First-principles data

Ba4ZrO6 (space group R-3c) by r²SCAN -> strongest infrared line 295 cm-1, strongest infrared line's intensity 2819 km/mol, total infrared intensity 9367 km/mol, highest polar longitudinal frequency 520 cm-1
Zn2TeS (space group P-4m2) by r²SCAN -> strongest infrared line 251 cm-1, strongest infrared line's intensity 489 km/mol, total infrared intensity 967 km/mol, highest polar longitudinal frequency 295 cm-1